Calculated properties

Crystal & Space group & Method & Calculated E$_{g}$ (direct) [eV] & Mass density [g/cm3] \\
\hline
RuV2O5 & C2/c & DFT-HSE06 & 1.38 & 5.67 \\